DFT results

| formula | case | functional | remark | energy of substitutional H above the most favourable H configuration there [eV] | relative stability of the H interstitial (energy above the lowest-energy H state there) [eV] |
|---|---|---|---|---|---|
| H diffusion along the Ir(111)/Al-terminated α-Al2O3(0001) coincidence interface | coincidence-site match of 3:1 surface cells, θ = 30°, Al2O3 strain -1.1%, -1.1% | PBEsol | the same calculation in r2SCAN missed its lab check; an idealized interface; the cell's two interfaces act on each other across the thin layer | 0.82 | 0.00 |
| grain boundary diffusion of H along the Σ5 (210)[001] symmetric tilt grain boundary in fcc Au | - | PBEsol | the same calculation in r2SCAN missed its lab check | 0.14 | 0.00 |